crystal  symmetry  case  theory  remark  result
Ni1 Si2  Fm-3m  point defect Ir_Ni  PBEsol on r2SCAN geometries  not checked against measurements  Ir impurity formation energy, referenced to bulk Ir and bulk Ni -0.55 eV
W2C  P-31m  Bi on W's site  RPBE on r2SCAN geometries  not checked against measurements  Bi impurity formation energy, referenced to bulk Bi and bulk W 5.51 eV